Simulation summary

Within MS-PBEl, Zr3HfN2 (Amm2) (remark: doubtful: it includes the strain energy of another functional's geometry) is found to have an E_f of -1.22 eV atom⁻¹.

BeMn3Se4 (R3m) was studied in PET-OMat-S (machine-learned potential) (remark: not the ground state), where its E_f equals -0.43 eV atom⁻¹.

Within DFT (PBEsol), ordered ZrGe0.25Sn0.75 (P-43m, No. 215) is found to have an E_f of 0.56 eV atom⁻¹.

YScAu2Ge2 (P3m1) was studied in MACE-MPA-0 (machine-learned potential), where its E_f equals -0.78 eV atom⁻¹.

CaScGa (P63/mmc) was studied in DFT (PBEsol), where its E_f equals -0.37 eV atom⁻¹.

Hf3SnH (Pm-3m, No. 221) was studied in HSE06 hybrid DFT, where its E_f equals -0.34 eV atom⁻¹.

Mg3Zn2STe4 (Cm, No. 8) was studied in vdW-DF3-opt1 (remark: doubtful: it includes the strain energy of another functional's geometry), where its E_f equals -0.79 eV atom⁻¹.

Li2HgS2 (I4/mmm, No. 139) was studied in HSE06 hybrid DFT, where its E_f equals -0.85 eV atom⁻¹.

Within MACE-MPA-0 (machine-learned potential), PtNi2Cu3 (P-6m2, No. 187) is found to have an E_f of 0.01 eV atom⁻¹.

CaVPt2Sn (I-4m2) was studied in PET-OMat-S (machine-learned potential), where its E_f equals -0.54 eV atom⁻¹.

Within DFT (PBEsol), Ti2ZnGa (I4/mmm, No. 139) is found to have an E_f of -0.40 eV atom⁻¹.

YHfNi (P4/nmm, No. 129) was studied in r2SCAN meta-GGA, where its E_f equals -0.33 eV atom⁻¹.

Within DFT-LDA, RuCu2Al (Pmmm) is found to have an E_f of -0.22 eV atom⁻¹.

SrBi2Ga2O7 (R32, No. 155) was studied in r2SCAN meta-GGA, where its E_f equals -1.91 eV atom⁻¹.

Within mBEEF, NbPdAl (P63/mmc, No. 194) is found to have an E_f of -0.60 eV atom⁻¹.

Within MS1, LaCoGa3 (I4mm, No. 107) (remark: doubtful: it includes the strain energy of another functional's geometry) is found to have an E_f of -0.53 eV atom⁻¹.

Within r2SCAN meta-GGA, Mg4HgZnO6 (C2/m, No. 12) is found to have an E_f of -2.19 eV atom⁻¹.

Al4BNSb4 (R3m, No. 160) was studied in HSE06 hybrid DFT, where its E_f equals 0.07 eV atom⁻¹.

Nb2Ge3 (I4/mmm, No. 139) was studied in optPBE-vdW, where its E_f equals -0.14 eV atom⁻¹.

Within DFT (PBEsol), ScGa2AlO6 (C2/m, No. 12) is found to have an E_f of -2.52 eV atom⁻¹.

W5TaN6 (P3m1) was studied in DFT-LDA, where its E_f equals -0.72 eV atom⁻¹.

Within SevenNet-0 (machine-learned potential), BaAg2SiTeS2Se (Cm) is found to have an E_f of -0.80 eV atom⁻¹.

Within r2SCAN meta-GGA, K2Mg2PAs (P4mm, No. 99) is found to have an E_f of -0.83 eV atom⁻¹.

Li2CdPbBr6 (R3, No. 146) was studied in DFT (PBEsol), where its E_f equals -1.25 eV atom⁻¹.

Li6YLuAs4 (C2/m, No. 12) was studied in AM05 (remark: doubtful: it includes the strain energy of another functional's geometry), where its E_f equals -0.96 eV atom⁻¹.

Ga2TaNbO8 (P2) was studied in DFT (PBEsol), where its E_f equals -2.45 eV atom⁻¹.

Within PET-OMat-S (machine-learned potential), SrCoSi6 (P4/mmm, No. 123) is found to have an E_f of -0.18 eV atom⁻¹.

CuCd2InS4 (I-42m) was studied in BLYP+SOC (remark: doubtful: it includes the strain energy of another functional's geometry), where its E_f equals -0.58 eV atom⁻¹.

Within rev-vdW-DF2, Ba3BN3 (P4/mmm, No. 123) (remark: doubtful: it includes the strain energy of another functional's geometry) is found to have an E_f of -0.95 eV atom⁻¹.

Within RPA@r2SCAN, Zr3VO (Pm-3m, No. 221) is found to have an E_f of -1.04 eV atom⁻¹.

In3Ir2Ag (P4/mmm) was studied in DFT (PBEsol), where its E_f equals -0.01 eV atom⁻¹.

Hf3S2Se3Te (Cm, No. 8) was studied in r2SCAN+D3(BJ), where its E_f equals -1.36 eV atom⁻¹.